First-principles data

Formula, Symmetry, Method, Remark, E_form [eV atom⁻¹]
TiVSiGe, "Pmm2, orthorhombic", SevenNet-l3i5 (machine-learned potential), doubtful: it relaxed to a cell whose proportions differ from the given one's by over 8%, -0.41